BEEF-vdW gives Mg6SSe2Te3 [Pm] a calculated smallest direct gap of 2.135 eV.

HSE06+D3(BJ) gives Bi2S2Te [C2/m] (ε_[100] = +0.75%, uniaxial) a calculated smallest direct gap of 1.730 eV, an energy relative to the unstrained cell of 0.310 meV/atom and a uniaxial stress, positive in tension of 0.483 GPa.

r2SCAN0 predicts that BaMg2N2 [P-3m1] (at 9 GPa) has a calculated smallest direct gap of 3.111 eV.

mTASK gives TiAg3F7 [Cm] a calculated smallest direct gap of 3.232 eV.